DFT results

## vertical BiOCl/MgAl2Se4 heterostructure of monolayers
r2SCAN+rVV10 results
binding energy: 11.2 meV/Å²
spacing: 3.49 Å
interface dipole: -0.0398 eV

## cubic CsPbCl3(110) with a tetragonal TaO2(100) overlayer
r2SCAN+rVV10 results
remark: this method failed a lab check: work of separation
work of separation: 0.705 J/m²

## Fm-3m Ag(110) on I-42d ZnSnAs2(110)
r2SCAN+rVV10 results
remark: this method failed a lab check: work of separation
work of separation: 1.37 J/m²

## calcite-type AlBO3 in R-3c
an optimally tuned hybrid results
calculated band gap: 9.75 eV

## trigonal CaZn2As2(0001) contacted by orthorhombic Ni2Si(101)
r2SCAN+rVV10 with HSE06 band edges results
remark: this method failed a lab check: a barrier's change between two metals on one substrate
electron barrier: 0.798 eV
hole barrier: 0.416 eV

## rhombohedral CdCN2(01-12)/cubic CdSe(100) interface
r2SCAN+rVV10 with HSE06 band edges results
valence offset (film less substrate): -0.419 eV
conduction offset (film less substrate): 1.79 eV

## rhombohedral Pt2Te3(0001) with a cubic Na(110) overlayer
r2SCAN+rVV10 results
work of separation: 0.870 J/m²
shortest distance across: 3.06 Å
contact potential: -1.75 eV

## hexagonal WSe2(0001) with a hexagonal BaNiO3(10-10) overlayer
r2SCAN+rVV10 results
work of separation: 0.350 J/m²
shortest distance across: 3.37 Å
interface dipole: -0.362 eV

## tetragonal V3S(110) with a hexagonal Pd2Ge(10-10) overlayer
r2SCAN+rVV10 results
work of separation: 2.86 J/m²
shortest distance across: 2.42 Å
contact potential: 1.13 eV

## tetragonal Sr2ZnN2(110) contacted by hexagonal SrPd5(10-10)
r2SCAN+rVV10 with HSE06 band edges results
remark: this method failed a lab check: a barrier's change between two metals on one substrate
electron barrier: 0.551 eV
hole barrier: 1.07 eV

## Pna21 BeSiN2(010) on P-4m2 InGaSb2(100) [zincblende (110)]
r2SCAN+rVV10 with HSE06 band edges results
valence offset (film less substrate): -2.75 eV
conduction offset (film less substrate): 3.64 eV

## Fd-3m MgCu2(110) on Cmcm NiB(110)
r2SCAN+rVV10 results
work of separation: 3.67 J/m²
shortest distance across: 2.03 Å
contact potential: -0.645 eV

## perovskite HfS3Sr in Pnma
DFT (r2SCAN) results
net moment: 0.00 μB per atom

## β-Al1.5In0.25Ga0.25O3–β-AlGaO3 heterointerface (substrate: β-Ga2O3(010))
a dielectric-dependent hybrid+SOC results
remark: this method failed a lab check: barrier for holes
hole barrier from the first layer into the second: -0.197 eV

## orthorhombic InSbS3(001)/tetragonal Sr4As2O(001) interface
r2SCAN+rVV10 with HSE06 band edges results
valence offset (film less substrate): -1.76 eV
conduction offset (film less substrate): -1.35 eV

## monoclinic yttrium iron carbide (Y2Fe2C3) in C2/m
DFT (r2SCAN) results
net moment: 0.00 μB per atom

## cubic K3AuO(110) with a cubic Au(111) overlayer
r2SCAN+rVV10 results
remark: this method failed a lab check: work of separation
work of separation: 0.612 J/m²

## monoclinic HfZrO4(10-2) [ferroelectric hafnia (210)] with a cubic Pt(111) overlayer
r2SCAN+rVV10 results
remark: this method failed a lab check: work of separation
work of separation: 1.56 J/m²

## In0.8125Ga0.1875As0.4375P0.5625–In0.6875Ga0.3125As0.5P0.5 heterointerface (substrate: InP(001))
HSE06+SOC results
electron barrier from the first layer into the second: 0.00303 eV
hole barrier from the first layer into the second: -0.0460 eV
calculated first layer's gap: 0.988 eV
calculated second layer's gap: 0.945 eV

## trigonal Sb2Te(0001) with a hexagonal Mg(0001) overlayer
r2SCAN+rVV10 results
work of separation: 0.609 J/m²
shortest distance across: 2.86 Å
contact potential: -0.477 eV

## cubic SrPo(100) with a cubic NbN(100) overlayer
r2SCAN+rVV10 results
shortest distance across: 2.70 Å
interface dipole: 0.394 eV

## F-43m NiMnSb(110) on Imma SiB3(110)
r2SCAN+rVV10 results
shortest distance across: 2.05 Å
interface dipole: 0.247 eV

## Ga0.1875Al0.8125N–Ga0.5Al0.5N heterointerface (substrate: AlN(0001))
HSE06+SOC results
remark: this method failed a lab check: barrier for holes
hole barrier from the first layer into the second: -0.363 eV

## monoclinic Ga2Se3(010)/orthorhombic BaTiO3(010) interface
r2SCAN+rVV10 with HSE06 band edges results
valence offset (film less substrate): 2.46 eV
conduction offset (film less substrate): 1.00 eV